Compound & System & Theory & Remark & Result \\
\hline
the third transition state in the aqueous cleavage of the Ga-O bond of [Ga(OH)3-OSi(OH)3]⁻ (a cluster model of a silicate of Ga) by HF2⁻ & 3 further explicit waters, etchant at 1 mol/L, a path on which the metal first binds the new group; at this point: Ga-O breaks & ωB97M-V/SMD//B3LYP-D4 & continuum solvation is poor at so high a charge & WBI(Ga–O_leaving) 0.10; IAO-derived charge of the gallium center 1.40 e; partial charge on the leaving oxygen from intrinsic atomic orbital analysis -1.05 e \\
transition state 2 for aqueous-phase rupture of the Ga–O bond by Cl⁻ in a Ga(OH)$_2$(H$_2$O)-OGa(OH)$_2$(H$_2$O) cluster representing Ga$_2$O$_3$ & 3 further explicit waters, etchant at 1 mol/L, a path on which the metal first binds the new group; at this point: Ga-O breaks & ωB97M-V/SMD//B3LYP-D4 & - & WBI(Ga–O_leaving) 0.14; IAO-derived charge of the gallium center 1.18 e; partial charge on the leaving oxygen from intrinsic atomic orbital analysis -0.88 e \\
INT2 structure on the aqueous-phase pathway for Ga–O scission of GaF$_2$(H$_2$O)-OGa(OH)$_2$(H$_2$O) (a molecular model of Ga$_2$O$_3$) by the HF$_2$⁻ anion & 3 further explicit waters, etchant at 1 mol/L, a path on which the metal first binds the new group; at this point: with the bond whole and a new group other than water on the metal & ωB97M-V/SMD//B3LYP-D4 & - & WBI(Ga–O_leaving) 0.39; IAO-derived charge of the gallium center 1.36 e; partial charge on the leaving oxygen from intrinsic atomic orbital analysis -0.83 e \\
first transition state in the aqueous cleavage of the Ga-O bond of Ga(OH)2(H2O)-OSi(OH)3 (a cluster model of a silicate of Ga) by F⁻ & 3 further explicit waters, etchant at 1 mol/L, a path on which the metal first binds the new group; at this point: Ga-F forms & ωB97M-V/SMD//B3LYP-D4 & - & WBI(Ga–O_leaving) 0.62; IAO-derived charge of the gallium center 1.33 e; partial charge on the leaving oxygen from intrinsic atomic orbital analysis -1.03 e; WBI of the forming Ga–F bond 0.11 \\
first transition state in the aqueous cleavage of the Ga-O bond of Ga(OH)2(H2O)-OSn(OH)3 (a cluster model of an oxide of In, Ga, Zn or Sn, such as IGZO or ITO) by H2O2 (keeping its O-O bond) & 3 further explicit waters, etchant at 1 mol/L, a path on which the metal first binds the new group; at this point: Ga-O forms and H transfer & ωB97M-V/SMD//B3LYP-D4 & - & WBI(Ga–O_leaving) 0.52; IAO-derived charge of the gallium center 1.35 e; partial charge on the leaving oxygen from intrinsic atomic orbital analysis -0.83 e; WBI of the forming Ga–O bond 0.21 \\
reaction intermediate for cleavage of the Ga–O bond in GaF$_2$(H$_2$O)-OGa(OH)$_2$(H$_2$O) (Ga$_2$O$_3$ cluster model) by HCl in aqueous solution & 3 further explicit waters, etchant at 1 mol/L, its parts already together, a path on which the metal first binds the new group; at this point: with the bond whole and a new group other than water on the metal & ωB97M-V/SMD//B3LYP-D4 & - & WBI(Ga–O_leaving) 0.54; IAO-derived charge of the gallium center 1.32 e; partial charge on the leaving oxygen from intrinsic atomic orbital analysis -0.84 e; Wiberg bond index of the newly formed Ga–Cl bond 0.89 \\
TS2 (Ga(OH)F(H$_2$O)-OGa(OH)$_2$(H$_2$O) + H$_3$PO$_4$, Ga–O cleavage, Ga$_2$O$_3$ cluster model, aq.) & 3 further explicit waters, etchant at 1 mol/L, a path on which the metal first binds the new group; at this point: Ga-O breaks & ωB97M-V/SMD//B3LYP-D4 & - & WBI(Ga–O_leaving) 0.13; IAO-derived charge of the gallium center 1.45 e; partial charge on the leaving oxygen from intrinsic atomic orbital analysis -0.85 e \\
first transition state in the aqueous cleavage of the Ga-O bond of Ga(OH)2(H2O)-OIn(OH)2(H2O) (a cluster model of an oxide of In, Ga, Zn or Sn, such as IGZO or ITO) by H2O2 (keeping its O-O bond) & 3 further explicit waters, etchant at 1 mol/L, a path on which the metal first binds the new group; at this point: Ga-O forms and H transfer & ωB97M-V/SMD//B3LYP-D4 & - & WBI(Ga–O_leaving) 0.46; IAO-derived charge of the gallium center 1.30 e; partial charge on the leaving oxygen from intrinsic atomic orbital analysis -0.86 e; WBI of the forming Ga–O bond 0.33 \\
first transition state in the aqueous cleavage of the Ga-O bond of Ga(OH)2(H2O)-OSi(OH)3 (a cluster model of a silicate of Ga) by HCl & 3 further explicit waters, etchant at 1 mol/L, its parts already together, a path on which the metal first binds the new group; at this point: Ga-Cl forms & ωB97M-V/SMD//B3LYP-D4 & - & WBI(Ga–O_leaving) 0.64; IAO-derived charge of the gallium center 1.32 e; partial charge on the leaving oxygen from intrinsic atomic orbital analysis -1.01 e; WBI of the forming Ga–Cl bond 0.25 \\
second intermediate in the aqueous cleavage of the Ga-O bond of Ga(OH)2(H2O)-OGa(OH)2(H2O) (a cluster model of Ga2O3) by HF2⁻ with NH4⁺ & 3 further explicit waters, etchant at 1 mol/L, its parts already together, a path on which the metal first binds the new group; at this point: with the bond whole and a new group other than water on the metal & ωB97M-V/SMD//B3LYP-D4 & - & WBI(Ga–O_leaving) 0.49; IAO-derived charge of the gallium center 1.39 e; partial charge on the leaving oxygen from intrinsic atomic orbital analysis -0.84 e \\
the first transition state in the aqueous cleavage of the Ga-O bond of Ga(OH)2(H2O)-OIn(OH)2(H2O) (a cluster model of an oxide of In, Ga, Zn or Sn, such as IGZO or ITO) by HF & 3 further explicit waters, etchant at 1 mol/L, a path on which the metal first binds the new group; at this point: Ga-F forms & ωB97M-V/SMD//B3LYP-D4 & - & WBI(Ga–O_leaving) 0.49; IAO-derived charge of the gallium center 1.33 e; partial charge on the leaving oxygen from intrinsic atomic orbital analysis -0.85 e; WBI of the forming Ga–F bond 0.14 \\
first intermediate in the aqueous cleavage of the Ga-O bond of Ga(OH)2(H2O)-OSi(OH)3 (a cluster model of a silicate of Ga) by F⁻ & 3 further explicit waters, etchant at 1 mol/L, a path on which the metal first binds the new group; at this point: with the bond whole and a new group other than water on the metal & ωB97M-V/SMD//B3LYP-D4 & - & WBI(Ga–O_leaving) 0.62; IAO-derived charge of the gallium center 1.40 e; partial charge on the leaving oxygen from intrinsic atomic orbital analysis -1.03 e; Wiberg bond index of the newly formed Ga–F bond 0.57 \\
first transition state of Ga-O bond breaking in the aqueous etching of Ga$_2$O$_3$ by HCl (modeled with the Ga(OH)$_2$(H$_2$O)-OGa(OH)$_2$(H$_2$O) cluster) & 3 further explicit waters, etchant at 1 mol/L, its parts already together, a path on which the metal first binds the new group; at this point: Ga-Cl forms & ωB97M-V/SMD//B3LYP-D4 & - & WBI(Ga–O_leaving) 0.51; IAO-derived charge of the gallium center 1.37 e; partial charge on the leaving oxygen from intrinsic atomic orbital analysis -0.82 e; WBI of the forming Ga–Cl bond 0.18 \\
the first transition state in the aqueous cleavage of the Ga-O bond of Ga(OH)2(H2O)-OGa(OH)2(H2O) (a cluster model of Ga2O3) by H2SO4 & 3 further explicit waters, etchant at 1 mol/L, its parts already together, a path on which the metal first binds the new group; at this point: Ga-O forms & ωB97M-V/SMD//B3LYP-D4 & - & WBI(Ga–O_leaving) 0.48; IAO-derived charge of the gallium center 1.37 e; partial charge on the leaving oxygen from intrinsic atomic orbital analysis -0.81 e; WBI of the forming Ga–O bond 0.16 \\
reaction intermediate for cleavage of the Ga–O bond in Ga(OH)$_2$(H$_2$O)-OGa(OH)$_2$(H$_2$O) (Ga$_2$O$_3$ cluster model) by NH$_3$ in aqueous solution & 3 further explicit waters, etchant at 1 mol/L, a path on which the metal first binds the new group; at this point: with the bond whole and a new group other than water on the metal & ωB97M-V/SMD//B3LYP-D4 & - & WBI(Ga–O_leaving) 0.52; IAO-derived charge of the gallium center 1.40 e; partial charge on the leaving oxygen from intrinsic atomic orbital analysis -0.84 e; Wiberg bond index of the newly formed Ga–N bond 0.48 \\
third transition state in the aqueous cleavage of the Ga-O bond of Ga(OH)2(H2O)-OGa(OH)2(H2O) (a cluster model of Ga2O3) by oxalic acid & 3 further explicit waters, etchant at 1 mol/L, a path on which the metal first binds the new group; at this point: Ga-O breaks and H transfer & ωB97M-V/SMD//B3LYP-D4 & - & WBI(Ga–O_leaving) 0.07; IAO-derived charge of the gallium center 1.35 e; partial charge on the leaving oxygen from intrinsic atomic orbital analysis -0.85 e \\